DFT results

ScZrRuIr (space group No. 216) was studied in WC, where its calculated electronic band gap equals 0.00 eV.
magnesium hafnate (space group No. 63) was studied in mBEEF, where its volume per atom equals 10.9 Å3/atom.
Cs2PbZn2Se4 (space group No. 12) (in the unit cell of Cs2PbZn2S4) was studied in M11, where its calculated electronic band gap equals 6.47 eV.
Within PBEsol, ScPd2Ga (space group P63/mmc) is found to have a bulk modulus K of 137 GPa.
Zr2VW (space group No. 166) was studied in PBEsol, where its magnetic moment per atom equals 0.00 μ_B/atom.
La2AlSi (space group Amm2) was studied in PET-OMAD-S (machine-learned potential), where its bulk modulus K equals 59 GPa.
ordered MgSb0.5As1.5 (space group No. 5) was studied in r2SCAN, where its volume per atom equals 25.8 Å3/atom.
Within PBEsol, La2AuZnAg2 (space group Cm) is found to have a N(E) within ~0.4 eV of E_F of 0.723 states/eV per atom and an ω_max(Γ) of the simulation cell of 178.3 1/cm.
Within r2SCAN, Ru3CN2 (space group Amm2) (on the lattice of Ta3CN2) (remark: without LO-TO splitting) is found to have a highest Γ-point phonon frequency of 664 1/cm.
Within LDA, CdZn3Se3Te (space group No. 156) (remark: doubtful: it includes the strain energy of another functional's geometry) is found to have an enthalpy of formation of -0.51 eV per atom.
BaPdZnAs2 (space group No. 119) was studied in rSCAN, where its volume per atom equals 22.3 Å3/atom.
ordered InAs0.5P0.5 (space group No. 123) was studied in WC (remark: doubtful: it includes the strain energy of another functional's geometry), where its mixing enthalpy with respect to Fm-3m InP and Fm-3m InAs equals 12.40 meV/atom.
Ti2Rh (space group No. 139) was studied in r2SCAN, where its bulk modulus K equals 174 GPa.
Within HSE06, Zn4CuGaAs (space group No. 123) is found to have a N(E) within ~0.2 eV of E_F of 0.297 states/eV per atom.
Within r2SCAN, Zn3Al (space group No. 221) is found to have a N(E) within ~0.4 eV of E_F of 0.270 states/eV per atom.
Within HSE06, Si4C3Ge (space group No. 215) (under biaxial strain of -0.5% in the (001) plane) is found to have a calculated electronic band gap of 0.00 eV.
MgGe2Zn2O5 (space group No. 160) was studied in SevenNet-l3i5 (machine-learned potential), where its lowest zone-centre optic mode frequency (negative when imaginary) equals -34.95 1/cm.
Within HSE12s, RbK3Cu4O4 (space group No. 44) is found to have a volume per atom of 22.5 Å3/atom.
Within r2SCAN, HfZr3Ag2 (space group P4mm) is found to have a N(E) within ~0.2 eV of E_F of 0.499 states/eV per atom.
molybdenum (+1.5% uniaxial strain parallel to [001]) was studied in EAM (force field), where its E(ε) − E(0) equals 3.941 meV/atom and its applied uniaxial stress (σ > 0 for tension) equals 5.350 GPa.
CdZn2SeTe2 (space group P2) (+2.4% uniaxial strain along [010]) was studied in Stillinger-Weber (force field) (remark: doubtful: it relaxed to a cell whose proportions differ from the given one's by over 8%), where its E(ε) − E(0) equals 2.657 meV/atom and its applied uniaxial stress (σ > 0 for tension) equals 1.342 GPa.
BaTaN2 (space group No. 166) was studied in optB88-vdW (remark: without LO-TO splitting), where its highest Γ-point phonon frequency equals 539 1/cm.
SrSnS3 (space group No. 62) was studied in r2SCAN, where its calculated density equals 4.210 g/cm³, its mean nearest-neighbor separation equals 2.646 Å, its length of lattice vector a equals 7.158 Å, its length of lattice vector b equals 9.771 Å, its unit-cell parameter c equals 6.823 Å and its average Sr-site bond length (6 nearest neighbors) equals 3.035 Å.
Within PBEsol, SrAl2PtPb (space group No. 107) (remark: without LO-TO splitting) is found to have a highest Γ-point phonon frequency of 308 1/cm.